First-principles data

ZnInF4 in P1
functional: r2SCAN
formation enthalpy: -2.49 eV atom⁻¹

Sc6PSe3S2 in C2/m
functional: r2SCAN
formation enthalpy: -1.95 eV atom⁻¹

Ba3Ta2S8 in R-3m
functional: r2SCAN+rVV10
formation enthalpy: -1.81 eV atom⁻¹

Na3MnRh2S6 in C2/m
functional: r2SCAN
formation enthalpy: -0.98 eV atom⁻¹

Mg2Pd3Al2 in R-3m
functional: r2SCAN
formation enthalpy: -0.72 eV atom⁻¹

V3O6(AsO4) in P-4m2
functional: r2SCAN+rVV10
formation enthalpy: -2.18 eV atom⁻¹

La2RhAu in Amm2
functional: r2SCAN
formation enthalpy: -0.84 eV atom⁻¹

RbCdBrCl2 in P4/mmm
functional: r2SCAN+rVV10
formation enthalpy: -1.67 eV atom⁻¹

RbKNpO4 in I4mm
functional: r2SCAN
formation enthalpy: -2.71 eV atom⁻¹

Ca2MgPt2Ge3 in Cm
functional: r2SCAN
formation enthalpy: -0.77 eV atom⁻¹

SrVF6 in P-1
functional: r2SCAN+U
formation enthalpy: -3.52 eV atom⁻¹

BaCaPd2As2 in P-3m1
functional: r2SCAN
formation enthalpy: -1.06 eV atom⁻¹